| Crystal | Symmetry | System | Theory | Remark | Result |
|---|---|---|---|---|---|
| TaSiAs | P4/nmm | - | PBE | - | D(E) averaged from about 0.2 eV below to about 0.2 eV above E_F 0.259 states/eV per atom |
| Li2PbSi | P63/mmc | - | PBE | doubtful | D(E) averaged from about 0.2 eV below to about 0.2 eV above E_F 0.359 states/eV per atom |
| TiW4Ru5 | P4/mmm | constrained to the TiNb4Ru5 lattice | r2SCAN | doubtful | D(E) averaged from about 0.2 eV below to about 0.2 eV above E_F 1.194 states/eV per atom |
| La2Co3 | Cmce | +1% isotropic strain within the (001) plane | PBEsol | - | D(E) averaged from about 0.2 eV below to about 0.2 eV above E_F 0.967 states/eV per atom; spin polarization near the Fermi level -30.47 %; strain energy E_s 0.369 meV per atom; mean in-plane stress σ_∥ (positive = tensile) 0.381 GPa |
| K6CTe | P-6m2 | - | PBEsol | doubtful | D(E) averaged from about 0.2 eV below to about 0.2 eV above E_F 0.425 states/eV per atom |
| FeCo2Ni | P2/m | - | SCAN | - | D(E) averaged from about 0.2 eV below to about 0.2 eV above E_F 0.695 states/eV per atom; avg. Fermi velocity v_F 3.662 10⁵ m/s; spin polarization near the Fermi level -61.24 %; largest local spin magnetic moment μ_spin 2.839 μ_B |
| InGaNAs | P3m1 | uniaxial strain ∥ [0001]: +1.2% | PBEsol | - | D(E) averaged from about 0.2 eV below to about 0.2 eV above E_F 0.115 states/eV per atom; strain energy E_s 1.203 meV per atom; axial stress under uniaxial loading (tensile positive) 1.834 GPa |
| SnSiS2Te2 | Pm | - | LDA | - | D(E) averaged from about 0.2 eV below to about 0.2 eV above E_F 0.387 states/eV per atom |